Relaxed structures from a DFT study of interstitial Si near the interface of HfO2/SiO2 on Si(001)

They can include metastable forms and reference structures, such as a clean host or a free molecule. Learned potentials proposed many of the starting structures, and made any amorphous part.

A periodic cell (H4Hf33O130Si123, charge +1, net moment 1 μB), relaxed in r2SCAN:
290
Lattice="10.8885 0 0 0 10.8885 0 1.0762 -0.3654 37.9438" pbc="T T T"
O 2.872 2.735 0.127
O 8.337 8.114 0.192
Si 4.047 3.864 0.3
Si 9.476 9.273 0.286
Si 1.615 1.737 0.435
Si 2.017 7.044 0.401
Si 4.116 9.377 0.392
Si 7.225 6.972 0.515
Si 7.536 1.805 0.573
Si 9.208 3.586 0.596
Si 0.263 8.157 1.549
Si 2.856 0.05 1.596
Si 5.698 2.791 1.645
Si 8.507 0.031 1.72
Si 3.054 5.469 1.735
Si 5.651 8.207 1.731
Si 8.343 5.39 1.796
Si 0.126 2.781 1.853
Si 4.296 1.383 2.958
Si 9.811 6.803 2.995
Si 1.559 9.543 2.987
Si 7.052 9.583 3.037
Si 6.954 4.113 3.146
Si 1.584 4.168 3.072
Si 4.373 6.817 3.124
Si 9.812 1.308 3.187
Si 5.654 0.041 4.368
Si 2.957 2.745 4.36
Si 8.377 2.721 4.421
Si 0.242 5.506 4.434
Si 2.94 8.204 4.37
Si 8.428 8.179 4.354
Si 0.289 -0.037 4.477
Si 5.679 5.48 4.519
Si 4.311 9.558 5.742
Si 1.636 1.384 5.77
Si 7.01 1.381 5.755
Si 4.283 4.093 5.777
Si 9.759 4.106 5.754
Si 7.087 6.85 5.787
Si 1.598 6.865 5.763
Si 9.763 9.514 5.77
Si 2.98 0.032 7.138
Si 8.393 0.02 7.078
Si 0.242 2.746 7.101
Si 5.672 2.747 7.111
Si 2.945 5.491 7.101
Si 8.424 5.466 7.14
Si 0.236 8.181 7.137
Si 5.689 8.207 7.109
Si 9.746 1.382 8.443
Si 1.595 4.135 8.446
Si 4.35 1.395 8.488
Si 7.031 4.101 8.47
Si 4.321 6.828 8.462
Si 9.776 6.83 8.503
Si 1.599 9.546 8.477
Si 7.056 9.573 8.456
Si 5.722 0.033 9.829
Si 11.089 0.007 9.795
Si 8.38 2.726 9.82
Si 2.994 2.811 9.782
Si 5.679 5.471 9.824
Si 11.141 5.467 9.835
Si 2.979 8.194 9.833
Si 8.398 8.214 9.822
Si 1.615 1.408 11.018
Si 9.734 4.113 11.139
Si 7.049 1.369 11.238
Si 4.341 4.129 11.225
Si 1.615 6.83 11.192
Si 7.014 6.868 11.16
Si 4.387 9.547 11.17
Si 9.732 9.563 11.218
Si 3.006 0.113 12.357
Si 11.132 2.697 12.369
Si 8.392 5.53 12.473
Si 11.134 8.202 12.527
Si 8.35 -0.023 12.646
Si 5.693 2.743 12.592
Si 3.004 5.529 12.582
Si 5.705 8.191 12.615
Si 1.581 4.06 13.705
Si 1.701 9.626 13.684
Si 9.833 1.361 13.81
Si 4.306 1.337 13.899
Si 7.05 4.189 13.862
Si 9.749 6.864 13.885
Si 4.277 6.922 14.05
Si 7.023 9.506 14.126
Si 8.781 3.07 14.965
Si 10.978 5.248 15.009
Si 0.548 0.187 15.075
Si 2.632 2.492 15.06
Si 3.297 8.807 15.185
Si 5.117 10.426 15.207
Si 5.895 5.723 15.256
Si 8.227 7.854 15.425
O 1.567 1.363 15.587
O 9.872 4.144 15.582
O 7.057 6.76 15.753
H 0.839 5.88 16.121
O 8.125 2.297 16.23
O 11.121 10.208 16.442
O 3.075 3.217 16.451
H 5.382 -0.033 16.612
O 5.242 5.167 16.652
O 2.498 8.726 16.655
O 8.87 8.107 16.931
Si 1.218 9.37 17.438
Si 7.973 2.597 17.787
O 6.517 3.3 17.993
Si 2.563 3.362 17.971
O 1.093 4.088 18.018
O 9.964 5.904 17.974
Si 5.382 4.451 18.076
Si 9.772 7.502 18.136
O 11.226 8.197 18.119
O 7.949 1.114 18.44
O 9.266 3.419 18.35
O 3.887 4.085 18.637
Si 10.489 4.486 18.571
O 1.757 10.313 18.633
O 2.416 1.949 18.715
O 5.987 5.472 19.21
Si 1.746 0.751 19.543
O 9.053 7.783 19.603
Si 7.425 0.708 19.895
O 11.094 1.185 19.93
O 6.547 10.233 19.903
O 10.677 4.665 20.166
O 6.608 2.022 20.395
Si 6.449 5.298 20.724
O 2.542 0.508 20.918
O 8.709 0.488 20.882
O 7.822 4.579 21.133
Si 10.163 1.092 21.231
Si 9.293 8.027 21.19
Hf 6.102 8.916 21.269
O 6.353 6.732 21.434
O 5.353 4.151 21.469
O 3.45 5.889 21.631
O 10.457 8.999 21.56
Si 6.285 2.62 21.878
Hf 9.805 4.534 21.863
O 4.244 8.385 21.963
O 7.932 8.567 21.983
O 9.968 2.507 22.084
O 2.759 3.298 22.134
O 9.39 6.618 22.056
O 1.669 7.826 22.144
Si 3.856 4.448 22.218
O 4.936 1.768 22.303
Si 3.116 7.29 22.376
O 10.871 0.321 22.471
Hf 3.043 1.163 22.704
O 5.776 10.22 22.691
O 11.339 4.915 23.179
Hf 0.749 9.321 23.151
Hf 7.618 6.68 23.294
O 2.664 10.108 23.453
O 1.529 1.926 23.762
O 6.467 5.115 23.802
Hf 6.284 0.994 23.92
O 3.857 4.629 23.858
O 8.87 4.86 23.918
Hf 10.388 1.556 24.141
O 3.399 7.247 24.055
O 5.936 7.643 24.073
Hf 4.537 9.197 24.074
O 8.387 1.784 24.279
Hf 1.841 3.873 24.253
O 4.244 1.161 24.587
O 11.464 7.861 24.634
Hf 10.402 6.046 24.786
O 8.713 7.422 24.813
O 10.739 10.591 24.839
Hf 7.44 3.568 24.897
Hf 5.065 5.991 25.016
O 6.04 10.131 25.133
O 10.988 3.172 25.348
O 1.375 5.557 25.524
O 6.501 1.671 25.877
O 5.581 4.121 25.924
O 3.595 8.986 25.948
O 2.685 3.118 25.995
Hf 2.13 7.383 26.01
Hf 4.547 2.389 26.236
O 6.66 6.302 26.387
O 3.753 6.153 26.549
O 8.562 9.726 26.578
O 9.781 6.02 26.67
Hf 8.26 7.554 26.839
Hf 10.453 10.403 26.844
O 1.55 0.802 26.866
O 7.951 3.704 26.906
Hf 6.743 10.586 26.928
O 1.194 9.089 26.989
O 9.963 1.455 27.051
Hf 0.94 2.733 27.227
Hf 2.931 10.384 27.209
O 4.645 0.631 27.433
O 6.476 8.733 27.698
Hf 6.505 4.82 27.862
O 1.888 6.95 28.117
O 5.002 3.265 28.205
O 9.863 7.92 28.167
O 10.378 3.904 28.256
O 7.324 1.016 28.364
Hf 8.841 2.486 28.381
O 2.284 3.803 28.383
Hf 3.255 5.567 28.536
O 7.96 6.111 28.577
Hf 9.893 5.823 28.837
O 5.178 6.24 28.912
O 10.589 10.354 28.923
O 2.699 9.649 29.046
Hf 11.599 8.488 29.083
Hf 5.664 1.718 29.373
O 0.959 1.854 29.372
O 7.271 3.436 29.453
Hf 5.776 8.157 29.496
O 5.443 10.422 29.79
O 3.731 1.444 29.95
O 11.052 6.867 30.182
O 9.3 1.914 30.295
Hf 2.376 2.944 30.256
O 2.954 5.083 30.431
O 7.384 8.069 30.475
Hf 10.875 0.504 30.642
Hf 3.649 10.319 30.657
O 9.509 4.673 30.782
O 4.397 8.401 30.951
O 11.67 9.332 30.969
O 5.812 2.517 31.291
Hf 7.925 3.249 31.44
O 1.931 0.809 31.654
O 1.034 3.673 31.651
Si 10.56 4.481 31.989
Si 7.699 8.349 32.038
O 3.458 3.333 32.145
O 7.052 4.923 32.114
Hf 11.139 7.83 32.238
O 9.858 0.121 32.326
O 2.379 7.184 32.319
O 9.152 7.78 32.318
O 7.464 9.914 32.329
Hf 2.492 5.158 32.519
O 7.754 1.675 32.615
Si 4.802 2.572 32.578
O 11.227 5.769 32.684
O 3.202 9.798 32.755
O 4.249 1.063 32.893
O 6.466 7.57 32.858
Si 8.376 0.232 32.952
O 4.704 5.903 33.005
Si 2.722 0.44 33.052
O 9.733 3.556 33.072
Hf 4.044 7.902 33.052
Si 6.355 5.902 33.162
O 5.431 3.288 33.889
O 11.191 8.717 33.989
O 1.909 0.743 34.367
O 2.417 5.171 34.47
O 8.208 0.053 34.567
O 7.176 5.791 34.558
Si 9.959 3.412 34.747
O 3.388 7.582 34.88
O 11.486 2.854 35.066
O 3.465 2.524 35.334
O 8.749 2.495 35.254
O 9.634 4.894 35.283
O 9.243 7.45 35.27
Si 5.092 2.786 35.426
Si 10.736 8.127 35.417
Si 1.935 1.942 35.478
Si 8.483 6.036 35.512
Si 2.408 6.416 35.504
Si 7.781 1.227 35.595
O 6.168 1.552 35.572
O 11.792 6.952 35.766
O 5.428 3.823 36.63
O 10.809 9.228 36.628
O 1.851 1.266 36.939
O 2.842 5.853 36.957
O 7.875 5.968 37.009
O 8.165 0.768 37.078
H 5.832 9.57 37.113
H 10.762 3.641 37.206
O 4.111 7.868 37.867

A periodic cell (H4Hf33O130Si123), relaxed in r2SCAN:
290
Lattice="10.8885 0 0 0 10.8885 0 1.0762 -0.3654 37.9438" pbc="T T T"
O 2.873 2.763 0.16
O 8.341 8.143 0.2
Si 4.048 3.893 0.308
Si 9.476 9.308 0.262
Si 1.613 1.765 0.442
Si 2.025 7.085 0.394
Si 4.13 9.416 0.396
Si 7.225 7.003 0.508
Si 7.537 1.832 0.572
Si 9.212 3.612 0.595
Si 0.266 8.194 1.536
Si 2.862 0.082 1.601
Si 5.704 2.82 1.649
Si 8.514 0.059 1.715
Si 3.055 5.505 1.732
Si 5.659 8.238 1.734
Si 8.346 5.418 1.79
Si 0.126 2.81 1.861
Si 4.304 1.411 2.961
Si 9.818 6.833 2.985
Si 1.564 9.569 2.984
Si 7.062 9.611 3.036
Si 6.963 4.139 3.147
Si 1.588 4.198 3.07
Si 4.378 6.846 3.121
Si 9.815 1.333 3.189
Si 8.437 8.205 4.349
Si 5.662 0.066 4.369
Si 8.381 2.744 4.426
Si 2.962 2.774 4.357
Si 0.247 5.534 4.43
Si 2.946 8.23 4.368
Si 0.297 -0.012 4.473
Si 5.685 5.508 4.514
Si 4.318 9.581 5.741
Si 1.643 1.409 5.766
Si 7.015 1.402 5.761
Si 4.289 4.121 5.771
Si 9.767 4.13 5.754
Si 1.606 6.889 5.762
Si 7.095 6.874 5.781
Si 9.774 9.538 5.766
Si 8.405 0.038 7.079
Si 2.986 0.056 7.133
Si 0.251 2.767 7.101
Si 5.672 2.773 7.107
Si 2.954 5.514 7.099
Si 8.428 5.489 7.136
Si 0.244 8.204 7.133
Si 5.699 8.228 7.107
Si 9.754 1.402 8.444
Si 1.607 4.156 8.444
Si 4.352 1.42 8.483
Si 7.034 4.122 8.466
Si 4.336 6.846 8.461
Si 9.784 6.851 8.497
Si 1.608 9.568 8.472
Si 7.073 9.584 8.457
Si 11.093 0.02 9.796
Si 5.742 0.066 9.807
Si 8.383 2.749 9.815
Si 2.995 2.828 9.788
Si 5.691 5.486 9.832
Si 11.146 5.486 9.824
Si 2.993 8.217 9.821
Si 8.409 8.219 9.834
Si 1.601 1.43 11.023
Si 9.733 4.14 11.131
Si 4.414 9.579 11.134
Si 7.059 1.39 11.238
Si 4.357 4.136 11.229
Si 1.622 6.85 11.17
Si 7.041 6.858 11.184
Si 9.739 9.576 11.228
Si 3.037 0.142 12.318
Si 11.092 2.711 12.37
Si 8.415 5.515 12.525
Si 11.149 8.208 12.522
Si 5.715 2.756 12.611
Si 2.997 5.537 12.553
Si 5.735 8.235 12.578
Si 8.354 -0.001 12.653
Si 1.734 9.654 13.623
Si 1.56 4.067 13.669
Si 4.314 1.342 13.893
Si 9.808 1.387 13.852
Si 7.094 4.144 13.936
Si 9.791 6.87 13.916
Si 4.302 6.949 13.955
Si 7.044 9.524 14.134
Si 0.577 0.21 15.011
Si 2.633 2.521 15.019
Si 10.988 5.221 15.043
Si 3.304 8.784 15.115
Si 8.775 3.009 15.167
Si 5.93 5.787 15.16
Si 5.113 10.421 15.2
Si 8.287 7.889 15.455
O 1.583 1.381 15.573
O 9.885 4.132 15.649
O 7.101 6.797 15.682
H 0.888 5.84 16.13
O 3.074 3.384 16.319
O 11.099 10.151 16.305
O 8.229 2.248 16.508
O 5.198 5.309 16.518
O 2.443 8.603 16.534
H 5.364 -0.042 16.608
O 8.891 8.095 16.985
Si 1.232 9.373 17.316
Si 2.683 3.505 17.88
Si 7.957 2.769 18.02
O 6.559 3.588 17.95
O 1.157 4.077 18.047
Si 5.442 4.766 18.007
O 10.101 5.961 18.02
Si 9.823 7.543 18.203
O 11.24 8.321 18.166
O 1.901 10.443 18.299
O 2.791 2.021 18.496
O 9.334 3.522 18.478
O 3.897 4.422 18.478
Si 10.598 4.546 18.652
O 6.256 5.899 18.903
O 7.639 1.558 19.017
Si 2.085 0.812 19.279
O 9.138 7.772 19.689
O 0.627 1.386 19.788
O 6.84 10.12 19.947
O 10.844 4.757 20.235
Si 7.679 0.59 20.299
Si 6.608 5.342 20.413
O 9.27 0.256 20.533
O 5.422 4.237 20.492
O 2.91 0.296 20.556
O 7.99 4.672 20.912
Si 10.549 1.083 21.031
Hf 6.098 8.79 21.173
O 3.069 2.922 21.28
Si 9.302 8.002 21.291
O 6.425 6.648 21.369
Si 4.149 4.086 21.491
O 7.188 1.241 21.685
O 3.407 5.55 21.723
O 10.424 9.007 21.725
Hf 9.824 4.497 21.834
O 10.09 2.419 21.916
O 4.277 8.112 21.962
O 7.899 8.504 22.029
O 1.73 7.672 22.15
O 11.437 0.384 22.234
O 9.443 6.597 22.157
Hf 2.836 1.141 22.341
Si 3.147 7.002 22.378
O 5.671 10.123 22.524
Hf 0.894 9.242 23.116
O 4.634 1.64 23.154
Si 5.192 3.342 23.319
O 11.281 4.817 23.29
Hf 7.533 6.599 23.256
O 2.769 10.079 23.293
Hf 6.534 0.935 23.547
O 1.617 2.235 23.523
O 6.292 5.004 23.749
O 8.752 4.861 23.907
Hf 10.534 1.639 23.97
Hf 4.547 9.132 23.976
O 3.376 6.934 24.054
O 5.911 7.555 24.089
O 8.469 1.893 24.15
O 3.955 3.979 24.36
Hf 1.855 3.943 24.56
O 11.482 7.867 24.613
O 10.79 -0.188 24.715
Hf 10.331 6.112 24.714
O 8.641 7.436 24.754
O 6.03 10.206 24.922
Hf 7.459 3.524 24.978
Hf 5.041 5.93 25.131
O 3.582 0.79 25.442
O 11.017 3.001 25.398
O 1.224 5.582 25.635
O 6.416 1.662 25.665
O 3.611 8.838 25.844
Hf 2.113 7.376 26.047
O 5.674 4.133 26.066
Hf 4.482 2.378 26.309
O 2.558 3.103 26.288
O 6.621 6.34 26.402
O 8.545 9.764 26.474
O 3.671 6.034 26.586
O 9.674 6.019 26.594
Hf 6.726 -0.224 26.778
Hf 8.236 7.606 26.788
Hf 10.469 10.44 26.792
O 7.946 3.683 26.947
O 1.204 9.103 26.89
Hf 2.999 10.5 26.894
O 1.375 0.74 27.045
O 9.863 1.437 27.132
Hf 0.863 2.668 27.394
O 4.769 0.66 27.592
O 6.425 8.835 27.634
Hf 6.479 4.827 27.928
O 1.89 6.962 28.136
O 9.898 7.941 28.05
O 7.284 1.019 28.304
O 4.914 3.271 28.256
O 10.299 3.924 28.282
Hf 8.782 2.479 28.427
O 2.14 3.869 28.553
Hf 3.233 5.561 28.604
O 7.953 6.146 28.574
Hf 9.877 5.871 28.779
O 5.165 6.277 28.893
O 2.735 9.665 28.888
O 10.543 10.338 28.914
Hf 11.647 8.55 29.011
Hf 5.613 1.64 29.377
Hf 5.713 8.257 29.444
O 0.901 1.872 29.463
O 7.212 3.443 29.481
O 5.388 10.421 29.893
O 3.677 1.435 29.991
O 11.011 6.955 30.147
O 9.239 1.895 30.339
Hf 2.362 2.943 30.347
O 7.321 8.146 30.43
O 3.025 5.099 30.517
Hf 10.833 0.489 30.639
Hf 3.494 10.288 30.573
O 9.476 4.69 30.794
O 4.307 8.373 30.905
O 0.911 9.378 30.922
O 5.784 2.5 31.327
Hf 7.883 3.255 31.454
O 1.895 0.858 31.696
O 1.015 3.734 31.696
Si 10.522 4.528 32.002
Si 7.662 8.392 31.991
O 7.025 4.936 32.126
O 3.428 3.337 32.222
Hf 11.126 7.872 32.175
O 9.83 0.074 32.328
O 2.341 7.205 32.328
O 9.131 7.851 32.251
O 7.413 9.945 32.343
Hf 2.466 5.185 32.542
Si 4.789 2.578 32.616
O 7.764 1.7 32.668
O 11.177 5.832 32.684
O 3.177 9.821 32.739
O 6.45 7.59 32.821
Si 8.354 0.237 32.965
O 4.238 1.095 33.005
O 4.684 5.932 33.031
Hf 4.024 7.937 33.003
Si 2.722 0.461 33.064
O 9.72 3.592 33.099
Si 6.333 5.933 33.157
O 5.433 3.319 33.915
O 11.174 8.73 33.956
O 1.907 0.751 34.393
O 2.389 5.203 34.497
O 8.201 0.06 34.586
O 7.167 5.835 34.554
Si 9.954 3.436 34.759
O 3.38 7.629 34.862
O 11.48 2.873 35.089
O 8.755 2.51 35.284
O 9.62 4.913 35.313
O 9.238 7.475 35.265
O 3.459 2.556 35.378
Si 5.088 2.81 35.438
Si 10.73 8.159 35.389
Si 1.933 1.959 35.485
Si 8.473 6.066 35.504
Si 2.407 6.471 35.496
Si 7.778 1.244 35.601
O 6.166 1.577 35.601
O 11.793 7.007 35.787
O 5.429 3.847 36.648
O 10.786 9.267 36.606
O 1.846 1.29 36.958
O 2.851 5.906 36.953
O 7.862 6.01 37.007
O 8.161 0.782 37.09
H 5.849 9.613 37.123
H 10.783 3.671 37.215
O 4.124 7.909 37.877

A periodic cell (H4Hf33O130Si123, charge +1, net moment 1 μB), relaxed in r2SCAN:
290
Lattice="10.8885 0 0 0 10.8885 0 1.0762 -0.3654 37.9438" pbc="T T T"
O 2.869 2.771 0.186
O 8.341 8.149 0.224
Si 9.477 9.31 0.248
Si 4.047 3.897 0.296
Si 1.609 1.768 0.434
Si 2.028 7.085 0.377
Si 4.134 9.422 0.385
Si 7.226 7.002 0.498
Si 7.54 1.834 0.555
Si 9.217 3.618 0.583
Si 0.27 8.196 1.536
Si 2.865 0.086 1.6
Si 5.707 2.823 1.648
Si 8.515 0.065 1.714
Si 3.055 5.508 1.733
Si 5.66 8.242 1.732
Si 8.35 5.418 1.79
Si 0.122 2.813 1.862
Si 4.306 1.415 2.954
Si 9.82 6.835 2.977
Si 1.565 9.573 2.977
Si 7.065 9.614 3.027
Si 6.963 4.143 3.142
Si 1.589 4.201 3.062
Si 4.377 6.852 3.114
Si 9.812 1.337 3.187
Si 5.664 0.071 4.369
Si 8.381 2.75 4.432
Si 2.964 2.776 4.36
Si 0.246 5.536 4.432
Si 2.945 8.236 4.372
Si 8.438 8.207 4.35
Si 0.297 -0.009 4.474
Si 5.683 5.511 4.514
Si 4.32 9.586 5.738
Si 1.642 1.412 5.763
Si 7.015 1.405 5.76
Si 4.29 4.124 5.768
Si 9.767 4.134 5.753
Si 1.606 6.89 5.758
Si 7.094 6.877 5.776
Si 9.775 9.541 5.763
Si 8.405 0.04 7.084
Si 2.986 0.059 7.137
Si 0.251 2.77 7.107
Si 5.672 2.776 7.112
Si 2.955 5.516 7.104
Si 8.427 5.493 7.141
Si 0.244 8.207 7.137
Si 5.699 8.232 7.111
Si 9.753 1.405 8.445
Si 1.606 4.159 8.445
Si 4.35 1.423 8.483
Si 7.034 4.126 8.467
Si 4.337 6.849 8.461
Si 9.782 6.855 8.496
Si 1.608 9.57 8.471
Si 7.073 9.586 8.458
Si 11.092 0.022 9.803
Si 5.741 0.068 9.814
Si 2.994 2.831 9.796
Si 8.382 2.752 9.825
Si 5.691 5.489 9.841
Si 11.145 5.489 9.831
Si 2.993 8.22 9.828
Si 8.407 8.221 9.842
Si 1.602 1.431 11.025
Si 9.732 4.144 11.133
Si 4.416 9.579 11.137
Si 7.057 1.392 11.242
Si 4.356 4.138 11.233
Si 1.622 6.853 11.172
Si 7.041 6.862 11.188
Si 9.737 9.579 11.231
Si 3.037 0.144 12.331
Si 11.092 2.713 12.38
Si 8.415 5.517 12.539
Si 11.147 8.209 12.531
Si 5.714 2.759 12.622
Si 2.996 5.54 12.561
Si 5.735 8.237 12.592
Si 8.352 0 12.662
Si 1.734 9.652 13.625
Si 1.558 4.074 13.672
Si 4.314 1.344 13.902
Si 9.806 1.388 13.852
Si 7.093 4.145 13.943
Si 9.792 6.873 13.922
Si 4.299 6.953 13.961
Si 7.042 9.527 14.143
Si 0.574 0.208 15.021
Si 2.629 2.528 15.031
Si 10.99 5.225 15.057
Si 3.3 8.787 15.13
Si 8.773 3.007 15.182
Si 5.926 5.787 15.179
Si 5.113 10.427 15.215
Si 8.29 7.892 15.471
O 1.578 1.384 15.567
O 9.886 4.132 15.641
O 7.103 6.8 15.672
H 0.893 5.845 16.14
O 3.065 3.394 16.321
O 11.097 10.142 16.302
O 8.225 2.242 16.511
O 5.192 5.318 16.531
O 2.435 8.598 16.537
H 5.372 -0.035 16.619
O 8.891 8.099 16.991
Si 1.228 9.373 17.328
Si 2.674 3.511 17.89
O 6.548 3.583 17.93
Si 7.947 2.769 18.028
O 1.146 4.078 18.04
Si 5.438 4.766 18.024
O 10.099 5.963 18.011
Si 9.82 7.54 18.217
O 11.235 8.322 18.172
O 1.904 10.454 18.287
O 2.787 2.022 18.488
O 9.325 3.528 18.467
O 3.886 4.433 18.477
Si 10.59 4.548 18.658
O 6.268 5.899 18.899
O 7.628 1.558 19.017
Si 2.085 0.817 19.283
O 9.131 7.769 19.693
O 0.625 1.387 19.782
O 6.839 10.117 19.943
O 10.839 4.76 20.235
Si 7.677 0.586 20.301
Si 6.612 5.343 20.415
O 9.271 0.257 20.521
O 5.419 4.241 20.471
O 2.911 0.295 20.553
O 7.991 4.665 20.905
Si 10.548 1.082 21.029
Hf 6.096 8.791 21.178
O 3.075 2.919 21.27
Si 9.299 8.002 21.297
O 6.429 6.648 21.369
Si 4.152 4.085 21.484
O 7.19 1.238 21.685
O 3.41 5.549 21.714
O 10.426 9.006 21.717
Hf 9.821 4.495 21.842
O 10.089 2.418 21.911
O 4.278 8.111 21.959
O 7.898 8.507 22.034
O 1.73 7.67 22.144
O 11.436 0.382 22.229
O 9.439 6.595 22.156
Hf 2.84 1.14 22.343
Si 3.148 7 22.375
O 5.666 10.127 22.523
Hf 0.895 9.239 23.113
O 4.636 1.644 23.152
Si 5.199 3.347 23.314
O 11.282 4.817 23.287
Hf 7.532 6.601 23.262
O 2.769 10.078 23.288
Hf 6.534 0.934 23.549
O 1.619 2.235 23.516
O 6.293 5.002 23.745
O 8.753 4.859 23.902
Hf 10.535 1.637 23.969
O 3.375 6.93 24.05
Hf 4.545 9.131 23.976
O 8.472 1.892 24.148
O 5.908 7.554 24.088
O 3.956 3.986 24.348
Hf 1.858 3.942 24.556
O 11.482 7.864 24.609
O 10.793 -0.19 24.712
Hf 10.332 6.109 24.714
O 8.643 7.434 24.755
O 6.031 10.203 24.92
Hf 7.46 3.521 24.977
Hf 5.039 5.927 25.128
O 3.584 0.784 25.436
O 11.02 3 25.394
O 1.225 5.579 25.633
O 6.419 1.659 25.663
O 3.61 8.834 25.841
Hf 2.112 7.373 26.043
O 5.672 4.129 26.062
Hf 4.483 2.372 26.306
O 2.561 3.101 26.282
O 6.621 6.335 26.398
O 8.546 9.761 26.472
O 3.671 6.032 26.584
O 9.673 6.014 26.594
Hf 6.728 -0.229 26.775
Hf 8.235 7.603 26.788
Hf 10.47 10.438 26.786
O 7.945 3.679 26.946
O 1.202 9.101 26.887
Hf 3 10.497 26.89
O 1.377 0.738 27.044
O 9.864 1.435 27.128
Hf 0.863 2.666 27.387
O 4.769 0.657 27.59
O 6.428 8.829 27.632
Hf 6.477 4.823 27.924
O 9.898 7.936 28.049
O 1.884 6.955 28.133
O 7.285 1.014 28.302
O 4.915 3.265 28.254
O 10.3 3.92 28.282
Hf 8.782 2.475 28.423
O 2.143 3.862 28.55
Hf 3.232 5.558 28.599
O 7.952 6.141 28.573
Hf 9.876 5.867 28.774
O 5.163 6.273 28.892
O 2.736 9.656 28.883
O 10.543 10.335 28.911
Hf 11.647 8.548 29.005
Hf 5.613 1.634 29.371
Hf 5.714 8.253 29.44
O 0.899 1.869 29.464
O 7.21 3.437 29.479
O 5.385 10.413 29.889
O 3.678 1.43 29.994
O 11.008 6.955 30.149
O 9.235 1.889 30.34
Hf 2.361 2.938 30.343
O 7.323 8.144 30.43
O 3.021 5.098 30.515
Hf 10.831 0.486 30.634
Hf 3.491 10.282 30.567
O 9.474 4.683 30.797
O 4.308 8.367 30.907
O 0.916 9.376 30.918
O 5.788 2.489 31.327
Hf 7.882 3.249 31.447
O 1.895 0.856 31.698
O 1.017 3.731 31.697
Si 10.524 4.525 32
Si 7.662 8.393 31.989
O 7.027 4.93 32.129
O 3.431 3.336 32.219
Hf 11.124 7.867 32.161
O 9.832 0.068 32.329
O 2.34 7.203 32.329
O 9.13 7.853 32.258
O 7.41 9.944 32.345
Hf 2.467 5.183 32.532
Si 4.79 2.574 32.61
O 7.769 1.702 32.68
O 11.176 5.829 32.683
O 3.181 9.819 32.741
O 6.45 7.588 32.821
Si 8.356 0.235 32.96
O 4.237 1.097 33.019
O 4.684 5.929 33.033
Hf 4.026 7.935 32.993
Si 2.724 0.458 33.062
O 9.727 3.589 33.104
Si 6.333 5.932 33.152
O 5.433 3.318 33.912
O 11.182 8.723 33.953
O 1.91 0.749 34.396
O 2.385 5.197 34.496
O 8.205 0.055 34.587
O 7.167 5.834 34.555
Si 9.956 3.434 34.755
O 3.384 7.627 34.865
O 11.481 2.873 35.101
O 8.763 2.508 35.299
O 9.622 4.909 35.322
O 9.243 7.473 35.277
O 3.462 2.554 35.395
Si 5.089 2.807 35.428
Si 10.736 8.153 35.379
Si 1.933 1.959 35.478
Si 8.475 6.062 35.495
Si 2.41 6.469 35.482
Si 7.781 1.242 35.591
O 6.17 1.579 35.609
O 11.8 7.009 35.803
O 5.428 3.845 36.646
O 10.784 9.266 36.603
O 2.856 5.902 36.947
O 1.843 1.292 36.96
O 7.864 6.009 37.006
O 8.156 0.777 37.09
H 5.853 9.62 37.114
H 10.805 3.69 37.215
O 4.127 7.913 37.884
